First-principles data

3C-SiC [F-43m], Zr_C defect, charge state 0, off-center Zr resembling a vacancy-interstitial pair, defect density 1e20 cm⁻³; r2SCAN + T-matrix and Boltzmann transport (remark: this method missed its lab check; may not be converged in the phonon mesh); k_L (T = 200 K): 181 W/(m K); k_L (T = 400 K): 121 W/(m K); k_L (T = 600 K): 93.6 W/(m K)